crystal & space group & case & theory & remark & result \\
\hline
AuMgBa & P$\bar{6}$m2, No. 187 & Sr substituting for Ba (SrBa), sublattice concentration 1/8 & HSE06 & doubtful: it includes the strain energy of another functional's geometry & substitution energy 0.0 eV \\
SnIr$_{2}$ & Pnma, No. 62 & - & r2SCAN & - & near-Fermi-level density of states (DOS, window half-width ≈ 0.4 eV) 0.495 states/eV per atom \\
ordered CdS$_{0.875}$Se$_{0.125}$ & Pmm2, No. 25 & Zn substituting for Cd (ZnCd) (site 2 of 6), sublattice concentration 1/16 & HLE16 & - & computed width of the largest electronic gap close to E$_{F}$ 2.385 eV; computed energy gap between occupied and unoccupied states 2.385 eV \\
Pd$_{2}$CrO$_{6}$ & C2/m, No. 12 & - & N12 & - & magnetic moment per atom 0.2 μB per atom \\
Ni2SnSb & P-6m2 & - & optB86b-vdW & - & near-Fermi-level density of states (DOS, window half-width ≈ 0.4 eV) 0.496 states/eV per atom \\
ordered Hf$_{0.8}$Zr$_{0.2}$S$_{1.6}$Te$_{0.4}$ & C2/m, No. 12 & freestanding sheet, thickness 1 layer & r2SCAN & - & ionization potential 5.3 eV \\
Pb3S2Se & P21/m & (010) surface, 6.0 Å film & PBEsol & - & computed band gap E$_{g}$ 1.4 eV \\
IrLaSbO$_{6}$ & P312, No. 149 & neutral O-site vacancy (VO), 27-site supercell & r²SCAN-L & - & near-Fermi-level density of states (DOS, window half-width ≈ 0.4 eV) 0.351 states/eV per atom; spin polarization near E$_{F}$ -45.17 %; net spin magnetization integrated over the cell 3 μ_B; maximum local spin moment 0.671 μ_B \\
chalcopyrite CdGeP$_{2}$ & - & Ca substituting for Cd (CaCd), sublattice concentration 1/8 & LDA & doubtful: it includes the strain energy of another functional's geometry & substitution energy -1.0 eV \\
VHfS$_{2}$Se$_{2}$ & Pm, No. 6 & freestanding sheet, 2-layer-thick film & r2SCAN & - & magnetic moment per atom 0.2 μB per atom \\
Ni3Sn2Sb & Cmcm & - & r2SCAN & - & near-Fermi-level density of states (DOS, window half-width ≈ 0.4 eV) 0.460 states/eV per atom \\
CuPtMn$_{2}$ & F222, No. 22 & - & HISS & not the ground state & computed band gap E$_{g}$ 0.0 eV \\
Au$_{2}$V$_{3}$Nb & Amm2, No. 38 & - & TPSS & doubtful: it includes the strain energy of another functional's geometry & ΔH$_{mix}$ relative to Nb$_{2}$Au (Fmmm) and V$_{2}$Au (Fmmm) 15.12 meV/atom \\
WTaSSe$_{3}$ & P$\bar{3}$m1, No. 164 & - & HSE06 & - & near-Fermi-level density of states (DOS, window half-width ≈ 0.4 eV) 0.274 states/eV per atom \\
Al$_{6}$Cu$_{3}$Ru & P3m1, No. 156 & neutral Al-site vacancy (VAl) (site 3 of 6), 30-site supercell & r2SCAN & - & near-Fermi-level density of states (DOS, window half-width ≈ 0.4 eV) 0.282 states/eV per atom \\
Ru$_{4}$VGe$_{3}$ & I4/mmm, No. 139 & - & r2SCAN & - & formation energy from the elements -0.3 eV/atom \\
MoNbSeTe$_{3}$ & P3m1, No. 156 & - & optB86b-vdW & doubtful: a missing or small moment may come from starting with too little spin, or none & spin polarization near E$_{F}$ -0.24 %; maximum local spin moment 0.030 μ_B \\
Ni2GeO4 & Fd-3m & Li substituting for Ni, 1 in 8 & HSE06 & doubtful: it includes the strain energy of another functional's geometry & substitution energy 0.9 eV \\
Y3Co2 & - & (0001) film, about 12 Å thick & vdW-DF-cx+U+SOC & - & near-Fermi-level density of states (DOS, window half-width ≈ 0.2 eV) 0.731 states/eV per atom \\
Co$_{3}$Fe$_{2}$ & - & (0001)-oriented film, roughly 8 Å in thickness, corresponding to a {111} face of the cubic parent & LDA & - & WF 4.7 eV \\
Nb$_{3}$Te$_{4}$ & P6$_{3}$/m, No. 176 & Mg substituting for Nb (MgNb), sublattice concentration 1/18 & r2SCAN & - & substitution energy 0.1 eV \\
ordered KLiSe$_{0.5}$Te$_{0.5}$ & P4mm, No. 99 & - & HSE06 & - & computed width of the largest electronic gap close to E$_{F}$ 3.254 eV; computed energy gap between occupied and unoccupied states 3.254 eV \\
InScYN$_{3}$(010) & Pmmn, No. 59 & d$_{slab}$ = 11.8 Å & HISS & - & computed smallest direct gap 3.080 eV \\
Ca$_{2}$SrTe$_{3}$ & Immm, No. 71 & - & vdW-DF3-opt2 & - & computed band gap E$_{g}$ 1.6 eV \\
AlMn$_{2}$Si & P4/mmm, No. 123 & As substituting for Si (AsSi), sublattice concentration 1/8 & PBEsol & - & lattice constant a 2.874 angstrom; lattice parameter c 5.608 angstrom; average distance from the impurity site to the 8 nearest atoms 2.394 angstrom; volumetric strain based on volume per atom 0.490 % \\
SnGa$_{2}$In$_{2}$O$_{8}$ & P$\bar{1}$, No. 2 & Pb substituting for In (PbIn), sublattice concentration 1/4 & HSE06 & - & computed width of the largest electronic gap close to E$_{F}$ 1.675 eV; computed energy gap between occupied and unoccupied states 0.000 eV \\
KYIn2Cl6 & R3 & Cd substituting for In (site 2 of 2), 1 in 6 & HSE06 & - & substitution energy 1.1 eV \\
Co3Tl2O8 & C2/m & - & PET-OMat-S (machine-learned potential) & - & volume per atom 11 Å³ per atom \\
SnAuCu(110) & F$\bar{4}$3m, No. 216 & d$_{slab}$ = 6.4 Å & r²SCAN+SOC & doubtful & near-Fermi-level density of states (DOS, window half-width ≈ 0.2 eV) 0.363 states/eV per atom \\
GaAgLa$_{6}$(100) & I4/mmm, No. 139 & d$_{slab}$ = 13.3 Å & HSEsol & - & near-Fermi-level density of states (DOS, window half-width ≈ 0.2 eV) 0.823 states/eV per atom \\
CeCs$_{2}$Cl$_{6}$(111) & Fm$\bar{3}$m, No. 225 & d$_{slab}$ = 18.3 Å & PBEsol & - & ionization potential 7.0 eV \\
Pd$_{5}$Rh(101) & P4/mmm, No. 123 & d$_{slab}$ = 8.0 Å & r²SCAN+SOC & - & WF 4.8 eV \\